Calculated properties

PBE+D3(BJ) predicts that rhombohedral WSeTe (space group R3m) has an average volume per atom of 22.1 Å3/atom. DFT (LDA) predicts that tetragonal MgNa$_{4}$Te$_{2}$Cl$_{2}$ (space group I4/mmm) has a lowest optical-branch frequency at the BZ center (negative for an imaginary mode) of 49.87 cm-1. MACE-MPA-0 (machine-learned potential) predicts that a substitutional antimony impurity at the selenium site (Sb$_{Se}$) (site 2 of 2) in monoclinic SnSSe (space group C2) (1-in-8 replacement) has a substitution energy of 1.33 eV. HSE06@PBE predicts that a two-dimensional structure of orthorhombic Ge$_{2}$NBr (space group Pmn2$_{1}$) (1 layer thick) has an ionization energy of 5.50 eV. DFT (PBEsol) predicts that the (10-10) surface of InGa2P3 (space group P63mc) (10.2 Å film) has an ionization energy of 5.06 eV. PET-MAD-S 1.6 (machine-learned potential) predicts that hexagonal BN (space group P$\bar{6}$m2) (remark: doubtful: it includes the strain energy of another functional's geometry) has an E$_{form}$ of -1.41 eV per atom. Experiment gives BN (hexagonal (α, graphite-like), P63/mmc) a formation enthalpy of -252.3 kJ/mol. rSCAN predicts that cubic Co$_{3}$S$_{4}$ (space group Fd$\bar{3}$m) has an electronic DOS in a window of about ±0.4 eV centered on the Fermi energy of 0.665 states/eV per atom. DFT (LDA) gives monoclinic ordered SnS$_{0.5}$SeTe$_{0.5}$ (space group Pm) (remark: doubtful: it includes the strain energy of another functional's geometry) an E$_{form}$ of -0.29 eV per atom. rSCAN predicts that neutral hydrogen in an interstitial position (H$_{i}$) in monoclinic ordered Ta$_{0.5}$Nb$_{0.5}$P (space group Cm) (24-atom supercell, elemental reference states) (remark: doubtful: it includes the strain energy of another functional's geometry) has a ΔE$_{f}$ of -0.01 eV. DFT (LDA) predicts that the (010) surface plane of orthorhombic RuTiO$_{4}$ (space group Cmmm) (10.0-Å-thick slab) has a net spin moment of 0.14 μB/atom. PET-OMat-S (machine-learned potential) predicts that the (11$\bar{2}$0) surface plane of rhombohedral MgCa (space group R$\bar{3}$m) (7.4-Å-thick slab) has a γ$_{surf}$ of 0.43 J/m^2. DFT (PBE) gives Sc2InAlO6 (space group R3) an E$_{form}$ of -2.84 eV per atom.